Calculations on B on Ga's site next to Be on Ga's site in wurtzite GaN [P63mc] (net spin 1 μB at charge 0 and 0 μB at charge -1) with HISS (remark: the pair isn't bound at some charges; such values missed their lab check) yield an effective vibrational energy ħΩ of the charge 0 state along the 0/-1 configuration coordinate of 42 meV, an E(q = -1, Req of q = 0) − E(q = -1, Req of q = -1) of 1.07 eV, a SHR in charge state -1, from the geometry of charge state 0 of 26, an effective vibrational energy ħΩ of the charge -1 state along the 0/-1 configuration coordinate of 38 meV and a photoluminescence linewidth at 0 K for recombination of a conduction-band electron with the defect in charge state 0 of 0.45 eV.
With HSE06, we obtain for gallium on the titanium site (Ga_{Ti}) in rutile (TiO2) (spin state with total moment 1 μB for defect charge 0 and 0 μB for defect charge -1) (remark: depends on the cell's size; such values missed their lab check) an effective vibrational energy ħΩ of the charge 0 state along the 0/-1 configuration coordinate of 26 meV, an E(q = -1, Req of q = 0) − E(q = -1, Req of q = -1) of 1.42 eV, a SHR in charge state -1, from the geometry of charge state 0 of 43, an effective vibrational energy ħΩ of the charge -1 state along the 0/-1 configuration coordinate of 29 meV and a photoluminescence linewidth at 0 K for recombination of a conduction-band electron with the defect in charge state 0 of 0.53 eV.
Calculations on a vacancy of Ti in tetragonal SrTiO3 [I4/mcm] (net spin 1 μB at charge -1 and 0 μB at charge -2, in a metastable form at charge -2) with r2SCAN (remark: one charge is never the lowest (negative U); depends on the cell's size; may include a distortion of the host itself; such values missed their lab check) yield an effective vibrational energy ħΩ of the charge -1 state along the -1/-2 configuration coordinate of 27 meV, an E(q = -2, Req of q = -1) − E(q = -2, Req of q = -2) of 1.35 eV, a SHR in charge state -2, from the geometry of charge state -1 of 37 and an effective vibrational energy ħΩ of the charge -2 state along the -1/-2 configuration coordinate of 31 meV.
Calculations on the sulfur–vacancy complex (S_{As}–v_{As}) in GaAs (spin state with total moment 0 μB for defect charge 0 and 1 μB for defect charge -1) with r2SCAN (remark: the same atoms are lower as another defect; it has rearranged away from the named sites; one vibration describes it poorly; such values missed their lab check) yield an effective vibrational energy ħΩ of the charge 0 state along the 0/-1 configuration coordinate of 10 meV, a SHR in charge state -1, from the geometry of charge state 0 of 82 and an effective vibrational energy ħΩ of the charge -1 state along the 0/-1 configuration coordinate of 9 meV.
With HSE06, we obtain for Al on Hf's site next to a vacancy of O in monoclinic HfO2 [P21/c] (on the O site with 3 Hf neighbours at a mean 2.08 Å, net spin 1 μB at charge +2 and 0 μB at charge +1, in a metastable form at charge +1) (remark: such values missed their lab check) an effective vibrational energy ħΩ of the charge +2 state along the +2/+1 configuration coordinate of 20 meV, an E(q = +1, Req of q = +2) − E(q = +1, Req of q = +1) of 1.65 eV, a SHR in charge state +1, from the geometry of charge state +2 of 49, an effective vibrational energy ħΩ of the charge +1 state along the +2/+1 configuration coordinate of 30 meV and a photoluminescence linewidth at 0 K for recombination of a conduction-band electron with the defect in charge state +2 of 0.50 eV.
Calculations on the zinc–vacancy complex (Zn_{Ga}–v_{Ga}) in monoclinic InGaZnO4 [P2/m] (cation-ordered cell, M = 3 μB at charge +1, M = 2 μB at charge 0, metastable structure in charge state +1) with HISS (remark: the same atoms are lower as another defect; such values missed their lab check) yield an effective vibrational energy ħΩ of the charge +1 state along the +1/0 configuration coordinate of 21 meV, an E(q = 0, Req of q = +1) − E(q = 0, Req of q = 0) of 1.52 eV, a SHR in charge state 0, from the geometry of charge state +1 of 48, an effective vibrational energy ħΩ of the charge 0 state along the +1/0 configuration coordinate of 29 meV and a photoluminescence linewidth at 0 K for recombination of a conduction-band electron with the defect in charge state +1 of 0.51 eV.
Calculations on the magnesium–titanium complex (Mg_{Si}–Ti_{Si}) in beta-Si3N4 [P63/m] (net spin moment: 0 μB for charge 0, 1 μB for charge -1, metastable defect configuration for charge -1) with HISS (remark: one vibration describes it poorly; such values missed their lab check) yield an effective vibrational energy ħΩ of the charge 0 state along the 0/-1 configuration coordinate of 99 meV, a SHR in charge state -1, from the geometry of charge state 0 of 84 and an effective vibrational energy ħΩ of the charge -1 state along the 0/-1 configuration coordinate of 38 meV.
With r2SCAN, we obtain for interstitial O in cubic Y2O3 [Ia-3] (net spin 1 μB at charge +1 and 0 μB at charge 0) (remark: such values missed their lab check) an effective vibrational energy ħΩ of the charge +1 state along the +1/0 configuration coordinate of 19 meV, an E(q = 0, Req of q = +1) − E(q = 0, Req of q = 0) of 1.28 eV, a SHR in charge state 0, from the geometry of charge state +1 of 38, an effective vibrational energy ħΩ of the charge 0 state along the +1/0 configuration coordinate of 28 meV and a photoluminescence linewidth at 0 K for recombination of a conduction-band electron with the defect in charge state +1 of 0.47 eV.